Computed values

With HSE06 + SOC, we obtain for rhombohedral cadmium monoxide in No. 160 a undoped Seebeck coefficient (a, 600 K) of -701 μV/K, a undoped Seebeck coefficient (a, 900 K) of -460 μV/K, a undoped Seebeck coefficient (c, 600 K) of -762 μV/K and a undoped Seebeck coefficient (c, 900 K) of -504 μV/K. Calculations on perovskite barium zirconium trisulfide in No. 62 with r2SCAN + SOC (remark: The undoped crystal's own electrons and holes change the coefficient by 10 μV/K or more up to 10¹⁸ per cm³ at 900 K, and the second set's often at heavier doping and lower temperature too. Those values hang on the gap, and on giving electrons and holes the same relaxation time. r2SCAN usually makes a gap too narrow. HSE06 gives these bands a gap of 1.75 eV) yield a undoped Seebeck coefficient (a, 600 K) of -782 μV/K, a undoped Seebeck coefficient (b, 600 K) of -862 μV/K and a undoped Seebeck coefficient (c, 600 K) of -765 μV/K. Calculations on β-cadmium diphosphide in No. 96 with r2SCAN + SOC yield a undoped Seebeck coefficient (c, 900 K) of 263 μV/K. Calculations on monoclinic Ge₃As₂P in No. 12 with r2SCAN + SOC (remark: The undoped crystal's own electrons and holes change the coefficient by 10 μV/K or more up to 10¹⁸ per cm³ at 600 K and up to 10¹⁹ at 900 K, and the second set's often at heavier doping and lower temperature too. Those values hang on the gap, and on giving electrons and holes the same relaxation time. r2SCAN usually makes a gap too narrow. HSE06 gives these bands a gap of 0.98 eV) yield a undoped Seebeck coefficient (300 K) of 63 μV/K and a undoped Seebeck coefficient (600 K) of -26 μV/K. With r2SCAN + SOC, we obtain for ZnSnP14 in Pnma (remark: The undoped crystal's own electrons and holes change the coefficient by 10 μV/K or more up to 10¹⁸ per cm³ at 900 K, and the second set's often at heavier doping and lower temperature too. Those values hang on the gap, and on giving electrons and holes the same relaxation time. r2SCAN usually makes a gap too narrow. In the DFT code and without spin-orbit coupling, HSE06 gives these bands a gap of 1.88 eV) a undoped Seebeck coefficient (b, 600 K) of -787 μV/K and a undoped Seebeck coefficient (c, 600 K) of -124 μV/K. With HSE06 + SOC, we obtain for tetragonal Ag₃SbSe₄ in No. 121 a undoped Seebeck coefficient (300 K) of -583 μV/K, a undoped Seebeck coefficient (600 K) of -274 μV/K and a undoped Seebeck coefficient (900 K) of -171 μV/K. Calculations on orthorhombic GeSeS in No. 25 with r2SCAN + SOC (remark: The undoped crystal's own electrons and holes change the coefficient by 10 μV/K or more up to 10¹⁹ per cm³ at 600 K and up to 10²⁰ at 900 K, and the second set's often at heavier doping and lower temperature too. Those values, of which some even have their sign reversed, hang on the gap, and on giving electrons and holes the same relaxation time. r2SCAN usually makes a gap too narrow. HSE06 gives these bands a gap of 0.92 eV) yield a undoped Seebeck coefficient (a, 300 K) of 0 μV/K. With HSE06 + SOC, we obtain for monoclinic As₂SeS₂ in No. 14 a undoped Seebeck coefficient (second, 900 K) of -92 μV/K and a undoped Seebeck coefficient (third, 900 K) of -6 μV/K.